Calculated properties

F7 K1 Lu1 Y1 [Amm2] | r²SCAN | mean distance from Lu to its 7 nearest neighbours: 2.184 Å